DFT results

AlAsGa4P4 (Imm2), -0.8% (001) biaxial strain by DFT-PBEsol => maximum first-shell Al–neighbour separation r_max 2.422 Å, strain perpendicular to the (001) plane 0.732 %
AlGa2InSb4 (Cm), uniaxially strained by +0.5% along [100] by DFT-PBE => maximum first-shell Al–neighbour separation r_max 2.727 Å, ⟨ε⊥⟩ -0.104 %